Computed values

* CaNiN (calcium nickel nitride) (P4_2/mmc, tetragonal): r2SCAN r2SCAN relative temperature coefficient of the electron-phonon resistivity, d(ln ρ)/dT, at 300 K 0.45 % per K, ρph(300 K) × density 18.4 μΩ cm g/cm³